## SiO2/Si0.75Ge0.25(110) strained to Si, Si dangling bond (backed by three Si, a centre of the Pb family) near the interface, 0.7 Å into the Si0.75Ge0.25 from interface 2, total charge 0, reaction: Si• + H2 → Si-H + H
LC-ωPBE results
remark: one path at one site in one model; the same calculation in HSE06 missed its lab check
reaction energy from separated reactants to separated products: 1.03 eV

## near-interface N dangling bond back-bonded to three Ga for Si3N4 on polar GaN faces, 0.8 Å into the GaN from interface 2, the N face, (000-1), of GaN against Si3N4, total charge 0, reaction: N• + H2 → N-H + H
HSE06 results
remark: one path at one site in one model; not checked against measurements
reaction energy from separated reactants to separated products: -0.36 eV

## arsenic dangling bond with two Ga back-bond neighbors near the interface between Al2O3 and As-terminated GaAs(001), 0.7 Å into the GaAs from interface 1, the upper As-terminated (001) face of GaAs against Al2O3, total charge 0, reaction: As• + H2 → As-H + H
HISS results
remark: one path at one site in one model; not checked against measurements
reaction energy from separated reactants to separated products: 1.61 eV

## Si dangling bond (back-bonded to two Ge and one Si) near the HfO2/SiO2/Si0.75Ge0.25(001) interface with Si0.75Ge0.25 strained to Si, 0.6 Å into the Si0.75Ge0.25 from interface 4, the lower (001) face of Si0.75Ge0.25 against SiO2, total charge 0, reaction: Si• + H2 → Si-H + H
LC-ωPBE results
remark: one path at one site in one model; an end point may not be fully relaxed; the same calculation in HSE06 missed its lab check
reaction energy from separated reactants to separated products: 1.06 eV

## Ga dangling bond back-bonded to three N atoms near the HfO2/GaN(0001) interface, 0.7 Å into the GaN from interface 1, the Ga face, (0001), of GaN against HfO2, total charge 0, reaction: Ga• + HF → Ga-F + H
RPBE results
remark: one path at one site in one model; not checked against measurements
reaction energy from separated reactants to separated products: 0.58 eV

## threefold-coordinated Si atom with one dangling bond and three Si neighbours, near the interface between Al2O3 and Si(001), 0.5 Å into the Si from interface 2, the lower (001) face of Si against Al2O3, total charge 0, reaction: Si• + H2 → Si-H + H
r2SCAN+rVV10 results
remark: one path at one site in one model; the same calculation in HSE06 missed its lab check
reaction energy from separated reactants to separated products: 1.15 eV

## SiO2 on Si0.5Ge0.5(001) strained to Si, Si dangling bond (backed by two Si and one Ge, a model of the Pb1 centre) near the interface, 1.0 Å into the Si0.5Ge0.5 from interface 1, total charge 0, reaction: Si• + HF → Si-F + H
r2SCAN results
remark: one path at one site in one model; not checked against measurements
reaction energy from separated reactants to separated products: 0.50 eV

## Ge DB (Ge_2Si back-bonded) near SiO2/relaxed Si0.25Ge0.75(001), 0.5 Å into the Si0.25Ge0.75 from interface 2, total charge 0, reaction: Ge• + HCl → Ge-Cl + H
r2SCAN results
remark: one path at one site in one model; not checked against measurements
reaction energy from separated reactants to separated products: 1.15 eV

## three-coordinated Si defect (2 × Si, 1 × O neighbors) near the interface of Si(001) with HfO2, 0.4 Å into the Si from interface 1, the upper (001) face of Si against HfO2, total charge 0, reaction: Si• + H2 → Si-H + H
HSE06 results
remark: one path at one site in one model; an end point may not be fully relaxed; this method missed its lab check
reaction energy from separated reactants to separated products: 0.93 eV

## Si dangling bond (two Si and one O back bonds) near the interface of La-doped HfO2/SiO2/Si(001), 0.5 Å into the Si from interface 1, the upper (001) face of Si against SiO2, total charge 0, reaction: Si• + H2 → Si-H + H
r2SCAN results
remark: one path at one site in one model; may include a change elsewhere in the stack; the same calculation in HSE06 missed its lab check
reaction energy from separated reactants to separated products: 1.01 eV